diffusion of N along the (11-22)[1-100] symmetric tilt GB in hcp Ru by DFT (PBEsol) (remark: the same calculation in r2SCAN missed its lab check) → segregation energy relative to the most stable site in bulk Ru (negative = favourable) -0.77 eV